DFT results

β-Si3N4(0001) (NH2: 6.0/nm², NH: 6.0/nm²), reaction Ga-N-H* + TiCl4 → Ga-N-TiCl3* + HCl (next cycle's ligand exchange; following N-H* + GaMe3 → N-GaMe2* + CH4 and then N-GaMe2* + NH3 → N-GaMe(NH2)* + CH4 and then N-GaMe(NH2)* + NH3 → N-Ga(NH2)2* + CH4; the grafted Ga is bonded to one N and one NH2 of the surface), in-plane supercell area of 1.50 nm² by transition-state theory on RPBE//r2SCAN+rVV10 (remark: r2SCAN+rVV10 missed its lab check on barriers; a higher saddle may lie on the way; the products lie above the transition state) => decadic logarithm of the unimolecular rate constant (s⁻¹) for reaction of the adsorbed complex at 100 °C 0.7, decadic logarithm of the unimolecular rate constant (s⁻¹) for reaction of the adsorbed complex at 200 °C 3.2, decadic logarithm of the unimolecular rate constant (s⁻¹) for reaction of the adsorbed complex at 300 °C 4.8, decadic logarithm of the unimolecular rate constant (s⁻¹) for reaction of the adsorbed complex at 400 °C 5.9